First-principles data

Crystal & Space group & Theory & rms displacement of Mn along the a axis at 298 K [Å] & u$_{rms}$(Mn) along b at 298 K [Å] & rms displacement of Mn along c at 298 K [Å] & rms displacement of Cr along the a axis at 298 K [Å] & u$_{rms}$(Cr) along b at 298 K [Å] & rms displacement of Cr along c at 298 K [Å] \\
\hline
monoclinic MnCr(PO$_{4}$)$_{2}$ & P2$_{1}$/m & r2SCAN+U & 0.070 & 0.067 & 0.067 & 0.067 & 0.064 & 0.064 \\